DFT results

V2WMo [Fm-3m] was studied in hybrid DFT (HSE06) (remark: without LO-TO splitting), where its highest Γ-point phonon frequency equals 301 cm⁻¹.

Ti4Zn [I4/mmm] was studied in DFT-PBEsol (remark: without LO-TO splitting), where its highest Γ-point phonon frequency equals 263 cm⁻¹.

Cd3Hg2Te5 [R3m] was studied in PET-MAD-S 1.6 (machine-learned potential) (remark: without LO-TO splitting), where its highest Γ-point phonon frequency equals 155 cm⁻¹.

Ti3Se5Te [P3m1] (on the lattice of Zr3Se5Te) was studied in r²SCAN+D3(BJ) (remark: without LO-TO splitting), where its highest Γ-point phonon frequency equals 274 cm⁻¹.